the reaction HCl* → Cl* + H* on Rh(211) precovered with 5.6 Cl per nm², 1.07 nm² cell | harmonic transition-state theory on r2SCAN+rVV10//rev-vdW-DF2 (remark: the same calculation in rev-vdW-DF2 missed its lab check on clean surfaces' barriers; the slab's lower magnetic state isn't used) | decadic logarithm of the forward rate coefficient in s⁻¹ at 200 °C: 12.5 | decadic logarithm of the forward rate coefficient in s⁻¹ at 300 °C: 12.6 | decadic logarithm of the forward rate coefficient in s⁻¹ at 400 °C: 12.6 | log10 of the reverse rate constant in s⁻¹ at 300 °C, per site at unit coverages: 6.7
CFO(ads) → CF(ads) + O(ads) on Ru(0001) at an O precoverage of 9.8 nm⁻², 1.02 nm² surface supercell | harmonic transition-state theory on r2SCAN+rVV10//rev-vdW-DF2 (remark: the same calculation in rev-vdW-DF2 missed its lab check on clean surfaces' barriers; the barrier may be too high, as the path starts above the reactants' lowest state; the layer rearranges into a higher form than its reference, and a lower one may exist) | decadic logarithm of the forward rate coefficient in s⁻¹ at 200 °C: -5.1 | decadic logarithm of the forward rate coefficient in s⁻¹ at 300 °C: -2.0 | decadic logarithm of the forward rate coefficient in s⁻¹ at 400 °C: 0.3 | log10 of the reverse rate constant in s⁻¹ at 300 °C, per site at unit coverages: -1.3
reaction Mo(N(CH3)2)4* → Mo(CH3NCH2)(N(CH3)2)3* + H* on Mo/Si-terminated tetragonal MoSi2(110) | harmonic transition-state theory on r2SCAN+rVV10//rev-vdW-DF2 (remark: the same calculation in rev-vdW-DF2 missed its lab check on barriers) | decadic logarithm of the forward rate coefficient in s⁻¹ at 200 °C: 6.9 | decadic logarithm of the forward rate coefficient in s⁻¹ at 300 °C: 8.0 | decadic logarithm of the forward rate coefficient in s⁻¹ at 400 °C: 8.7 | log10 of the reverse rate constant in s⁻¹ at 300 °C, per site at unit coverages: 7.2 | log10 of the probability of reaction per surface impingement from the gas at 300 °C: 0.0
N2H4* → 2 NH2* on PF3-precovered Ir(111) (2.9 PF3/nm²), 1.03 nm² surface supercell | harmonic transition-state theory on r2SCAN+rVV10//rev-vdW-DF2 (remark: the same calculation in rev-vdW-DF2 missed its lab check on clean surfaces' barriers; the barrier may be too low, as DFT didn't follow the whole path) | decadic logarithm of the forward rate coefficient in s⁻¹ at 200 °C: 9.6 | decadic logarithm of the forward rate coefficient in s⁻¹ at 300 °C: 10.2 | decadic logarithm of the forward rate coefficient in s⁻¹ at 400 °C: 10.6 | log10 of the reverse rate constant in s⁻¹ at 300 °C, per site at unit coverages: 0.3
reaction Al(CH3)3* → Al(CH3)2* + CH3* on Al/Ni-terminated NiAl(110) precovered with 3.0 Me-amd per nm², 1.64 nm² cell, Me-amd: N,N'-dimethylacetamidinate | harmonic transition-state theory on r2SCAN+rVV10//rev-vdW-DF2 (remark: the same calculation in rev-vdW-DF2 missed its lab check on clean surfaces' barriers; the saddle has no imaginary mode on a rigid slab) | decadic logarithm of the forward rate coefficient in s⁻¹ at 200 °C: 0.5 | decadic logarithm of the forward rate coefficient in s⁻¹ at 300 °C: 1.9 | decadic logarithm of the forward rate coefficient in s⁻¹ at 400 °C: 2.9 | log10 of the reverse rate constant in s⁻¹ at 300 °C, per site at unit coverages: 1.6 | log₁₀ of the reaction probability per gas-surface collision at 300 °C, without blocking by the layer: -10.5
the reaction NH3* → NH2* + H* on Mo(110) precovered with 2.3 (EtCp) per nm², 1.75 nm² cell | harmonic transition-state theory on r2SCAN+rVV10//rev-vdW-DF2 (remark: the same calculation in rev-vdW-DF2 missed its lab check on clean surfaces' barriers) | decadic logarithm of the forward rate coefficient in s⁻¹ at 200 °C: 8.0 | decadic logarithm of the forward rate coefficient in s⁻¹ at 300 °C: 8.9 | decadic logarithm of the forward rate coefficient in s⁻¹ at 400 °C: 9.5 | log10 of the reverse rate constant in s⁻¹ at 300 °C, per site at unit coverages: -3.2